Calculated properties

r2SCAN gives ScIrF6 [R-3] a K<sub>0</sub> of 25 GPa. r²SCAN+rVV10 gives C<sub>6</sub>H<sub>16</sub>I<sub>4</sub>N<sub>2</sub>Pb [P2<sub>1</sub>/c] a K<sub>0</sub> of 14 GPa. r2SCAN predicts that the titanium vanadium palladium nitride TiV<sub>2</sub>PdN [P4/mmm] has a K<sub>0</sub> of 199 GPa. r2SCAN gives Zr2Fe3Si [P63/mmc] a K<sub>0</sub> of 146 GPa. r2SCAN gives Ti2GaBiS6 [P21/m] a K<sub>0</sub> of 43 GPa. r²SCAN+rVV10 gives Ge2 O3 [R-3] a K<sub>0</sub> of 53 GPa. r2SCAN gives intermetallic HfRhIrAl [I-4m2] a K<sub>0</sub> of 221 GPa. r2SCAN predicts that intermetallic Ca<sub>3</sub>Ag<sub>2</sub>AuIn<sub>3</sub> [P-62m] has a K<sub>0</sub> of 54 GPa.